DFT results

formula & symmetry & system & theory & result \\
\hline
Cd4SSe3 & P3m1, trigonal & - & PET-OMat-S (machine-learned potential) & ΔHf -0.63 eV/atom \\
YSc2N3 & C2/m, monoclinic & (100)-plane biaxial strain: +1% & PET-OMat-S (machine-learned potential) & elastic strain energy 3.092 meV per atom; average of the two in-plane principal stresses (tension taken as positive) 3.917 GPa \\
Ga2PSb & R3m, rhombohedral & external pressure of 8 GPa & HSE03 & calculated band gap 0.28 eV \\
Pd4GeSi3 & R3, rhombohedral & - & PET-OMat-S (machine-learned potential) & C11 179.4 GPa; C12 112.2 GPa; C13 113.2 GPa; C33 147.7 GPa; C44 0.10 GPa \\